Calculated properties

Compound  Space group  Method  Energy relative to the Pn-3m phase [meV atom⁻¹]
Cu2O  Fd-3m  SevenNet-0 (machine-learned potential)  181.2